First-principles data

- Hf<sub>3</sub>RuRh<sub>2</sub> [P4/mmm], at 4 GPa: DFT (PBEsol) average DOS within approximately ±0.2 eV of the Fermi level 0.740 states/eV per atom